| Formula | Space group | Case | Functional | Remark | Result |
|---|---|---|---|---|---|
| Si4TaTi | P21/m | (001) in-plane biaxial strain of +1% | PET-OMAD-S (machine-learned potential) | - | E(ε) − E(0) 1.947 meV per atom; average in-plane normal stress (+ tensile, − compressive) 2.180 GPa |
| AgCdIrSn | P21 | (100) in-plane biaxial strain of +0.8% | revPBE | - | DOS within ~0.2 eV of EF 0.239 states/eV per atom |
| Ni6GeSi | P4/mmm | - | GGA-PBE | doubtful | DOS within ~0.2 eV of EF 0.493 states/eV per atom |
| BiPS3 | - | 2D form | GGA-PBEsol | - | calculated band-gap energy 0.54 eV |
| InFe3O6 | R3 | +3% biaxial strain in the (0001) plane | GGA-PBEsol | - | magnetic moment 0.50 μB per atom |
| O4SiSn | P21 | - | revPBE | - | calculated Eg (direct) 2.942 eV |
| CN4Ti3V2 | R-3m | -1.2% [11-20] uniaxial strain | GFN1-xTB (tight binding) | - | E(ε) − E(0) 0.986 meV per atom; stress along the uniaxial loading direction (positive for tension) -3.681 GPa |
| Cr3O2Se | P-6m2 | under 5 GPa | GGA-PBEsol | doubtful | mass density 5.902 g/cm³; nearest-neighbor distance averaged over all atoms 1.987 Å; mean radius of the first coordination shell around the chromium site 2.023 Å |
| InAl5P6 | P31m | - | MACE-MPA-0+D3(BJ) (machine-learned potential) | - | incompressibility 93 GPa |
| MgCd2ZnO4 | Pm | +3.6% biaxial strain in the (001) plane | GGA-PBEsol | - | atomic volume 14.2 A^3/atom |
| CeRu4P12 | Im-3 | at 8 GPa | MACE-MPA-0 (machine-learned potential) | - | atomic volume 14.8 A^3/atom |
| Cr2OTeCl2 | Pmm2 | - | rev-vdW-DF2 | - | lattice parameter a 3.158 Å; lattice constant b 5.620 Å; unit cell dimension c 7.555 Å; mass density 3.945 g/cm³; nearest-neighbor distance averaged over all atoms 2.241 Å |
| Bi2Y | Cmcm | - | GGA-PBEsol | doubtful | DOS within ~0.2 eV of EF 0.526 states/eV per atom |
| Eu2SeTe | P4/mmm | - | MACE-MPA-0 (machine-learned potential) | - | atomic volume 31.9 A^3/atom |
| Al2C2Nb3Zr | P3m1 | under 1.5 GPa | GGA-PBEsol | - | DOS within ~0.2 eV of EF 0.387 states/eV per atom |
| O6P2Zn | C2/c | - | PBE0@PBE | - | calculated Eg (direct) 7.443 eV |
| Sb2S2Te | I4/mmm | at 2 GPa | PBE+D3 | doubtful | DOS within ~0.2 eV of EF 0.134 states/eV per atom |
| InAlN2 | P3m1 | at 6 GPa | GGA-PBEsol | without LO-TO splitting | maximum zone-center phonon frequency (no LO-TO splitting) 743 cm^-1 |
| GaInO4Zn | R3m | - | GGA-PBEsol | - | atomic volume 11.7 A^3/atom |
| PbSnCdS3 | I4mm | - | GGA-PBEsol | - | atomic volume 23.4 A^3/atom |
| AsGaInSb | Pmm2 | +2.4% equibiaxial strain in (001), other strain components zero | GGA-PBE | - | calculated band-gap energy 0.00 eV |
| C5Hf4Zr | R-3m | - | r²SCAN | - | DOS within ~0.2 eV of EF 0.120 states/eV per atom |
| CdZnNb2S7 | C2 | - | HSE06@PBE | - | calculated Eg (direct) 1.649 eV |
| Ag3Pt | Pm-3m | - | GGA-PBE | - | incompressibility 122 GPa |